| crystal | space group | system | functional | remark | result | measured |
|---|---|---|---|---|---|---|
| NaSr2RbCl6 | R3 | - | DFT-PBEsol | - | C33 26.52 GPa; C44 9.69 GPa; Poisson's ratio νH in the Hill approximation 0.344; polycrystalline longitudinal elastic wave velocity vl 3.480 km/s; speed of sound (shear waves, polycrystal) 1.697 km/s; Debye temperature from elastic constants 180.0 K | - |
| ThTlInF6 | P-6 | +1.5% biaxial strain in the (0001) plane | PET-OMat-S (machine-learned potential) | - | strain energy Es 2.044 meV atom⁻¹; half-trace of the in-plane stress tensor (compression negative) 1.185 GPa | - |
| anatase-type ZrO2 | I41/amd | -1.2% biaxial strain in the (110) plane | DFT-PBEsol | - | computed band-gap energy 3.8 eV | unstrained ZrO2 (phase not stated): band gap 5.8 eV (indirect) |
| triclinic ordered In0.5GaAl0.5O3 | P1, no. 1 | - | MACE-MPA-0 (machine-learned potential) | - | speed of sound (shear waves, polycrystal) 3.464 km/s; Debye temperature from elastic constants 523.3 K | - |
| Y3CuSi2Al3 | P-62m | on the lattice of Y3CuGa2Al3 | DFT-PBEsol | - | density of states within about 0.2 eV of the Fermi energy 0.483 states/eV per atom | - |
| orthorhombic HfAgZn2 | Immm, no. 71 | - | WC | - | density of states within about 0.4 eV of the Fermi energy 0.404 states/eV per atom | - |
| tetragonal CuBO2 | I-42d, no. 122 | - | DFT-HSE06 | - | computed band-gap energy 2.9 eV | - |
| monoclinic Mg2Nb2O7 | C2/m, no. 12 | - | vdW-DF-cx | - | electron effective mass m* 1.87 m_0 | - |
| cubic Ru2AlSi | Fm-3m, no. 225 | - | PET-OMat-S (machine-learned potential) | without LO-TO splitting | ω_max(Γ) 340 cm⁻¹ | - |
| Bi3SbTe4S2 | Pm | - | r2SCAN+D3(BJ) | - | enthalpy of formation -0.3 eV per atom | - |
| ScAgSSe | Cm | -3% biaxial strain in the (010) plane | DFT-HSE06 | - | computed smallest direct gap 2.381 eV | - |
| In2Ga3P2Sb3 | R3m | - | DFT-r2SCAN | - | atomic volume 28 Å³/atom | - |
| tetragonal K2MnCl4Br2 | I4/mmm, no. 139 | biaxial ε∥ = +1.2%, (001) plane | MACE-MPA-0 (machine-learned potential) | without LO-TO splitting | ω_max(Γ) 322 cm⁻¹ | - |
| cubic EuMgZnAl | F-43m, no. 216 | at p = 1.5 GPa | DFT-r2SCAN | - | density of states within about 0.2 eV of the Fermi energy 0.574 states/eV per atom; average Fermi velocity 4.670 10⁵ m/s; spin polarization ratio near the Fermi energy 46.41 %; largest local magnetic moment (spin contribution) 6.766 μB | - |
| tetragonal ZnY2ScN | P4/mmm, no. 123 | - | PET-OMAD-S (machine-learned potential) | - | lowest zone-center optical phonon frequency (negative if imaginary) 102.9 cm⁻¹ | - |
| trigonal Sn2Ge7Si3 | P3m1, no. 156 | - | SG4 | - | Voigt–Reuss–Hill shear modulus 36.38 GPa; VRH Young's modulus 92.34 GPa; C11 114.0 GPa; C12 47.63 GPa; C13 32.48 GPa; C33 147.7 GPa | - |
| monoclinic VB3 | C2/m, no. 12 | - | DFT-r2SCAN | - | λep 0.206; electronic MFP λe (T = 300 K) 18.09 nm | - |
| hexagonal SrPd2Al3 | P6/mmm, no. 191 | - | DFT-r2SCAN | - | density of states within about 0.2 eV of the Fermi energy 0.554 states/eV per atom | - |
| AlVO4 | F-43m | - | DFT (LDA) | - | Voigt–Reuss–Hill shear modulus 20.29 GPa; VRH Young's modulus 57.05 GPa; C11 117.6 GPa; C12 92.33 GPa; C44 27.90 GPa | - |
| tetragonal HfWSn | I4/mmm, no. 139 | - | N12 | - | density of states within about 0.2 eV of the Fermi energy 0.513 states/eV per atom; C11 158.2 GPa; C12 160.7 GPa; C13 110.2 GPa; C33 316.9 GPa; C44 11.20 GPa | - |
| orthorhombic ordered In0.25Al0.75Sb | Pmm2, no. 25 | - | DFT-r2SCAN | - | lowest zone-center optical phonon frequency (negative if imaginary) 48.60 cm⁻¹; one-third of the trace of the high-frequency dielectric tensor 11.11; orientationally averaged refractive index in the long-wavelength limit 3.333 | - |
| orthorhombic barium disilicide | - | biaxial ε∥ = +0.8%, (010) plane | DFT-r2SCAN | - | maximum first-shell bond length around silicon 2.415 Å; out-of-plane strain ε⊥ for the (010) orientation -0.532 % | - |
| cubic TaMnIrTl | F-43m, no. 216 | - | DFT-HSE06 | - | computed band-gap energy 0.7 eV | - |
| trigonal CaMgVI6 | P312, no. 149 | - | HSE06+D3 | - | cell length a 7.355 Å; unit-cell parameter c 7.108 Å; density ρ 4.372 g cm⁻³; mean distance to the closest neighbouring atom 2.910 Å; shortest bond length from Mg to its first coordination sphere 2.929 Å; maximum first-shell bond length around magnesium 2.929 Å | - |